| Crystal | Space group | Case | Theory | Remark | Result |
|---|---|---|---|---|---|
| titanium niobium silicide (Ti2NbSi6) | C222 | point defect H_i^×, 36-atom cell, from the pure elements | PET-MAD-S 1.6 (machine-learned potential) | - | formation energy 0.41 eV |
| Ti-W-Al compound Ti2WAl | P4/mmm | point defect Ni_Al, 1 in 8 | DFT (PBEsol) | - | substitution energy E_sub 0.78 eV |
| BaSr5TiO8 | P1 | close pair | hybrid DFT (HSE06) | - | shortest Ba···Ba pair distance d_min 3.610 Å |
| (001)-oriented Mn4GeS8 surface | F-43m | 13.9 Å film | hybrid DFT (HSE06) | doubtful: it includes the strain energy of another functional's geometry | E_surf 0.03 J/m2 |
| silver aluminum selenide (AgAlSe2) | P3m1 | (11-20) surface plane, 7.4 Å film | DFT (r2SCAN) | - | ionization energy 5.98 eV |
| nickel copper tin antimonide (NiCu2Sn2Sb2) | Cm | - | BLYP | - | mean density of states in a window of roughly ±0.4 eV centred on EF 0.409 states/eV per atom |
| Ni2MnGa | I4/mmm | (100) surface, 5.6 Å film | DFT (r2SCAN) | - | work function 4.39 eV |
| Li2TaO3 | C2/m | (010) surface, 13.2 Å film | LAK | doubtful: it includes the strain energy of another functional's geometry | E_surf 1.84 J/m2 |